Computed values

Q: What does DFT (PBEsol) give for FeB4 (Pnnm)?
A: The elastic-constant Debye temperature T_D is 1115 K.

Q: What does DFT (PBEsol) give for orthorhombic ordered Mg0.5Cd0.5O (Pmmn)?
A: The elastic-constant Debye temperature T_D is 503.8 K.

Q: What does hybrid DFT (HSE06) give for Sr2Ag2Al (Immm)?
A: The elastic-constant Debye temperature T_D is 196.1 K.

Task: estimate the DFT (PBEsol) result for monoclinic Pb5ZnSe6 (C2/m).
Answer: elastic-constant Debye temperature T_D 172.6 K

Q: What does DFT (r2SCAN) give for trigonal ordered GeTe0.25Se1.75 (P3m1)?
A: The elastic-constant Debye temperature T_D is 169.7 K.

Task: estimate the DFT (PBEsol) result for monoclinic Li2LaYTe4 (P2/m).
Answer: elastic-constant Debye temperature T_D 202.8 K

Task: estimate the DFT (PBEsol) result for BaSrAg2Te2F2 (P4mm).
Answer: elastic-constant Debye temperature T_D 206.7 K

Task: estimate the hybrid DFT (HSE06) result for tetragonal TaRh2Ni (P4/mmm).
Answer: elastic-constant Debye temperature T_D 425.8 K